Simulation summary

r2SCAN gives tetragonal LaTiIr₂Al (I-4m2) an electrons per atom (filled shells, Ir 5d) of 8.1, a band centre from the Fermi level (filled shells, Ir 5d) of -3.14 eV, an electrons per atom (filled shells, Al 3p) of 2.1 and a band centre from the Fermi level (filled shells, Al 3p) of -3.53 eV.
r2SCAN gives tetragonal Ca₂PdSn₂ (P4/mbm) an electrons per atom (filled shells, Pd 4d) of 9.4, a band centre from the Fermi level (filled shells, Pd 4d) of -2.93 eV, an electrons per atom (filled shells, Sn 5s) of 1.6, a band centre from the Fermi level (filled shells, Sn 5s) of -7.40 eV, an electrons per atom (filled shells, Sn 5p) of 3.5 and a band centre from the Fermi level (filled shells, Sn 5p) of -2.19 eV.
r2SCAN gives rhombohedral LaGaO3 (R-3c) an electrons per atom (filled shells, La 5d) of 1.1, a band centre from the valence band top (filled shells, La 5d) of -2.22 eV, an electrons per atom (filled shells, La 4f) of 0.2, a band centre from the valence band top (filled shells, La 4f) of -1.47 eV, an electrons per atom (filled shells, Ga 4s) of 0.5 and a band centre from the valence band top (filled shells, Ga 4s) of -5.80 eV.
r2SCAN gives monoclinic SrTa₂O₆ (C2/m) an electrons per atom (filled shells, Ta 5d) of 2.4, a band centre from the valence band top (filled shells, Ta 5d) of -3.18 eV, an electrons per atom (filled shells, O 2p) of 4.9 and a band centre from the valence band top (filled shells, O 2p) of -1.91 eV.
r2SCAN gives tetragonal Pd₂AgAs (P4/mmm) an electrons per atom (filled shells, As 4p) of 3.3 and a band centre from the Fermi level (filled shells, As 4p) of -4.59 eV.
r2SCAN predicts that monoclinic RbK₂GeF₈ (P2/m) has an electrons per atom (filled shells, Rb 4p) of 6.0, a band centre from the valence band top (filled shells, Rb 4p) of -6.73 eV, an electrons per atom (filled shells, K 3p) of 6.0, a band centre from the valence band top (filled shells, K 3p) of -9.14 eV, an electrons per atom (filled shells, Ge 4s) of 0.5 and a band centre from the valence band top (filled shells, Ge 4s) of -6.32 eV.
r2SCAN gives Hf2Fe5AlB2 (P4/mbm) an electrons per atom (filled shells, Hf 5d) of 3.1, a band centre from the Fermi level (filled shells, Hf 5d) of -2.94 eV, an electrons per atom (filled shells, Fe 3d) of 6.9, a band centre from the Fermi level (filled shells, Fe 3d) of -2.20 eV, an electrons per atom (filled shells, Al 3p) of 2.5 and a band centre from the Fermi level (filled shells, Al 3p) of -3.41 eV.
r²SCAN+rVV10 gives trigonal KNaRuCl₆ (P-31c) an electrons per atom (filled shells, K 3p) of 6.0, a band centre from the valence band top (filled shells, K 3p) of -12.35 eV, an electrons per atom (filled shells, Ru 4d) of 6.2, a band centre from the valence band top (filled shells, Ru 4d) of -3.43 eV, an electrons per atom (filled shells, Cl 3p) of 5.5 and a band centre from the valence band top (filled shells, Cl 3p) of -2.58 eV.
r2SCAN predicts that RbCu2F7 (C2/c) has an electrons per atom (filled shells, Rb 4p) of 6.0, a band centre from the valence band top (filled shells, Rb 4p) of -6.88 eV, an electrons per atom (filled shells, Cu 3d) of 8.8, a band centre from the valence band top (filled shells, Cu 3d) of -2.53 eV, an electrons per atom (filled shells, F 2p) of 5.6 and a band centre from the valence band top (filled shells, F 2p) of -2.61 eV.
r2SCAN gives orthorhombic CaNi₆Sn₆ (Immm) an electrons per atom (filled shells, Ni 3d) of 9.0, a band centre from the Fermi level (filled shells, Ni 3d) of -1.90 eV, an electrons per atom (filled shells, Sn 5s) of 1.5, a band centre from the Fermi level (filled shells, Sn 5s) of -7.91 eV, an electrons per atom (filled shells, Sn 5p) of 2.9 and a band centre from the Fermi level (filled shells, Sn 5p) of -3.81 eV.
r²SCAN+U+rVV10 predicts that triclinic (H₃O)FeMo₂O₈·2H₂O (P1) has an electrons per atom (filled shells, Fe 3d) of 5.6, a band centre from the valence band top (filled shells, Fe 3d) of -5.60 eV, an electrons per atom (filled shells, Mo 4d) of 3.4, a band centre from the valence band top (filled shells, Mo 4d) of -3.55 eV, an electrons per atom (filled shells, O 2p) of 4.9 and a band centre from the valence band top (filled shells, O 2p) of -2.57 eV.
r2SCAN predicts that monoclinic Cs₂Ru(NO)Cl₅·2H₂O (P2₁/c) has an electrons per atom (filled shells, N 2p) of 2.6, a band centre from the valence band top (filled shells, N 2p) of -8.14 eV, an electrons per atom (filled shells, H 1s) of 0.4, a band centre from the valence band top (filled shells, H 1s) of -7.40 eV, an electrons per atom (filled shells, Cl 3p) of 5.5 and a band centre from the valence band top (filled shells, Cl 3p) of -1.92 eV.
r2SCAN gives monoclinic AgHfO(PO₄) (C2/c) an electrons per atom (filled shells, O 2p) of 5.0 and a band centre from the valence band top (filled shells, O 2p) of -3.79 eV.
r2SCAN gives tetragonal VNi₉Ge₂ (P4/mmm) an electrons per atom (filled shells, V 3d) of 3.9, a band centre from the Fermi level (filled shells, V 3d) of -3.15 eV, an electrons per atom (filled shells, Ni 3d) of 8.9, a band centre from the Fermi level (filled shells, Ni 3d) of -2.37 eV, an electrons per atom (filled shells, Ge 4s) of 1.5 and a band centre from the Fermi level (filled shells, Ge 4s) of -10.14 eV.
r2SCAN gives Sr2Rh3CuSb4 (P-4m2) an electrons per atom (filled shells, Rh 4d) of 8.6, a band centre from the Fermi level (filled shells, Rh 4d) of -2.46 eV, an electrons per atom (filled shells, Cu 3d) of 9.8, a band centre from the Fermi level (filled shells, Cu 3d) of -3.14 eV, an electrons per atom (filled shells, Sb 5s) of 1.6 and a band centre from the Fermi level (filled shells, Sb 5s) of -9.96 eV.
r2SCAN gives monoclinic Y₃RhGa₃ (C2/m) an electrons per atom (filled shells, Ga 4p) of 2.4 and a band centre from the Fermi level (filled shells, Ga 4p) of -2.00 eV.
r2SCAN gives tetragonal La₂HfIr₄Ge₃ (P-4m2) an electrons per atom (filled shells, Ir 5d) of 8.0, a band centre from the Fermi level (filled shells, Ir 5d) of -3.04 eV, an electrons per atom (filled shells, Ge 4s) of 1.3, a band centre from the Fermi level (filled shells, Ge 4s) of -9.54 eV, an electrons per atom (filled shells, Ge 4p) of 2.8 and a band centre from the Fermi level (filled shells, Ge 4p) of -3.92 eV.
r²SCAN+U gives tetragonal CrMoSiO₆ (P4₂nm) an electrons per atom (filled shells, O 2p) of 5.0 and a band centre from the valence band top (filled shells, O 2p) of -3.92 eV.
r2SCAN gives SrBe3O4 (P-62c) an electrons per atom (filled shells, O 2p) of 5.1 and a band centre from the valence band top (filled shells, O 2p) of -2.28 eV.
r²SCAN+rVV10 predicts that InSn2Bi (Fm-3m) has an electrons per atom (filled shells, Sn 5p) of 2.3, a band centre from the Fermi level (filled shells, Sn 5p) of -3.02 eV, an electrons per atom (filled shells, Bi 6s) of 1.9, a band centre from the Fermi level (filled shells, Bi 6s) of -10.78 eV, an electrons per atom (filled shells, Bi 6p) of 2.9 and a band centre from the Fermi level (filled shells, Bi 6p) of -3.21 eV.
r2SCAN gives Ca2Cu3Ga4Al (P-4m2) an electrons per atom (filled shells, Al 3p) of 2.4 and a band centre from the Fermi level (filled shells, Al 3p) of -3.58 eV.
r²SCAN+rVV10 gives monoclinic Ba₂SrB₂S₆ (C2/m) an electrons per atom (filled shells, Ba 5p) of 6.0, a band centre from the valence band top (filled shells, Ba 5p) of -12.30 eV, an electrons per atom (filled shells, B 2p) of 2.3, an electrons per atom (filled shells, S 3p) of 4.9 and a band centre from the valence band top (filled shells, S 3p) of -2.13 eV.
r2SCAN predicts that tetragonal La₂Zn₄Al₃Si (P-4m2) has an electrons per atom (filled shells, La 5d) of 2.5, a band centre from the Fermi level (filled shells, La 5d) of -2.32 eV, an electrons per atom (filled shells, La 4f) of 0.2, a band centre from the Fermi level (filled shells, La 4f) of -1.62 eV, an electrons per atom (filled shells, Zn 3d) of 9.9 and a band centre from the Fermi level (filled shells, Zn 3d) of -7.71 eV.
r²SCAN+rVV10 predicts that orthorhombic CH₆CdCl₃N₃ (Pnma) has an electrons per atom (filled shells, H 1s) of 0.5, a band centre from the valence band top (filled shells, H 1s) of -6.98 eV, an electrons per atom (filled shells, Cl 3p) of 5.7 and a band centre from the valence band top (filled shells, Cl 3p) of -1.26 eV.
r2SCAN predicts that melilite-type Ba₂ZnGe₂OS₆ has an electrons per atom (filled shells, Ba 5p) of 6.0, a band centre from the valence band top (filled shells, Ba 5p) of -11.32 eV, an electrons per atom (filled shells, Zn 3d) of 10, a band centre from the valence band top (filled shells, Zn 3d) of -5.59 eV, an electrons per atom (filled shells, Ge 4s) of 1.0 and a band centre from the valence band top (filled shells, Ge 4s) of -9.27 eV.
r2SCAN gives orthorhombic LaY₂Ni (Pnma) an electrons per atom (filled shells, Ni 3d) of 8.8 and a band centre from the Fermi level (filled shells, Ni 3d) of -2.12 eV.
r2SCAN gives cubic Pb₂MgReO₆ (Fm-3m) an electrons per atom (filled shells, O 2p) of 5.0 and a band centre from the Fermi level (filled shells, O 2p) of -4.69 eV.
r²SCAN+rVV10 gives Ba2SrSnN (P4/mmm) an electrons per atom (filled shells, N 2p) of 4.7 and a band centre from the Fermi level (filled shells, N 2p) of -1.31 eV.
r2SCAN gives monoclinic Sc₆PS₂ (C2/m) an electrons per atom (filled shells, Sc 3d) of 1.9, a band centre from the Fermi level (filled shells, Sc 3d) of -1.88 eV, an electrons per atom (filled shells, P 3p) of 4.0, a band centre from the Fermi level (filled shells, P 3p) of -3.34 eV, an electrons per atom (filled shells, S 3p) of 4.7 and a band centre from the Fermi level (filled shells, S 3p) of -5.31 eV.
r²SCAN+rVV10 predicts that tetragonal RbSn₂BrCl₄ (I4/mcm) has an electrons per atom (filled shells, Rb 4p) of 6.0, a band centre from the valence band top (filled shells, Rb 4p) of -9.26 eV, an electrons per atom (filled shells, Sn 5s) of 1.9, a band centre from the valence band top (filled shells, Sn 5s) of -4.32 eV, an electrons per atom (filled shells, Sn 5p) of 1.4 and an electrons per atom (filled shells, Br 4p) of 5.4.
r2SCAN predicts that orthorhombic CoNi₅Ga₂ (Pbam) has an electrons per atom (filled shells, Ga 4p) of 2.5 and a band centre from the Fermi level (filled shells, Ga 4p) of -4.38 eV.
r2SCAN predicts that BiTi2TaO8 (C2/m) has an electrons per atom (filled shells, Ta 5d) of 2.3, a band centre from the valence band top (filled shells, Ta 5d) of -4.50 eV, an electrons per atom (filled shells, O 2p) of 4.9 and a band centre from the valence band top (filled shells, O 2p) of -3.16 eV.